Calculated properties

Formula; Symmetry; Case; Method; Remark; Electron affinity [eV]
Sr3Si2As4; C2/c; (001) surface, 6.2 Å film; PBEsol; doubtful: this method may have relaxed the cell to another structure than the given one; 3.44